Calculated properties

When P$_{2}$Ru$_{2}$Yb (I4/mmm) is calculated with MS-B86bl, the DOS within ~0.4 eV of E$_{F}$ is 0.318 states/eV per atom.